Computed values

Crystal; Symmetry; System; Method; Formation energy [eV]
Y₃Sc₂Al₃O₁₂; No. 230; point defect Y_Sc⁰, 80-atom simulation cell, with respect to the elemental phases; PET-OMat-S (machine-learned potential); 0.5
C1b NiMnSb; -; point defect V_Sb⁰, 24-atom simulation cell, with respect to the elemental phases; r2SCAN; 4.1